Simulation summary

We ran DFT-r2SCAN on Ga2LuAlO6 (R3, No. 146) (remark: doubtful: it includes the strain energy of another functional's geometry) and found that its ΔH_f is -2.74 eV per atom.

We ran PET-MAD-S 1.6 (machine-learned potential) on Pb2Zn2Se2TeS (P3m1) and found that its ΔH_f is -0.56 eV per atom.

When VMoN2 (P-6m2, No. 187) is calculated with DFT-r2SCAN, the ΔH_f is -0.90 eV per atom.

When Li4AgF5 (R-3m, No. 166) is calculated with DFT-PBE, the ΔH_f is -2.55 eV per atom.

When TiSiO4 (P-3m1, No. 164) is calculated with DFT-PBE, the ΔH_f is -2.85 eV per atom.

We ran MACE-MPA-0 (machine-learned potential) on SnSi5C6 (P3m1, No. 156) and found that its ΔH_f is -0.02 eV per atom.

We ran DFT-PBE on Ti2TaRh6Pt3 (Pmm2) (remark: doubtful: it includes the strain energy of another functional's geometry) and found that its ΔH_f is -0.69 eV per atom.

We ran DFT-PBE on La2ZnMo3O10 (I-4m2) and found that its ΔH_f is -2.24 eV per atom.